Simulation summary

* monoclinic HfO2 [P21/c], Ni on Hf's site, charge +2, spin 1, about C1 symmetry, nucleus: O with 3 Hf at 2.02 to 2.18 Å, 2.76 Å from the atom with the most spin: DD-PBE0 on HSE06 geometries (remark: a lower, rearranged state exists; the sign means little, as η is near 1) quadrupole coupling eQVzz/h of ¹⁷O 1.28 MHz
* alpha-quartz SiO2 [P3221], Ge on Si's site next to a vacancy of O, charge -1, spin 1/2, about C1 symmetry, nucleus: O with 2 Si at 1.60 to 1.64 Å, 3.71 Å from the atom with the most spin: r2SCAN on HSE06 geometries (remark: a lower, rearranged state exists) quadrupole coupling eQVzz/h of ¹⁷O -4.45 MHz, net spin on the atom (in its Voronoi cell) 0.065 electrons
* corundum (Al₂O₃), (V(O) + Ge(Al)) complex, charge 0, spin 1/2, about C1 symmetry, nucleus: O with 3 Al at 1.84 to 1.97 Å and 1 Ge at 1.95 Å, 1.95 Å from the atom with the most spin: PBEsol on HSE06 geometries (remark: the sign means little, as η is near 1) quadrupole coupling eQVzz/h of ¹⁷O 2.18 MHz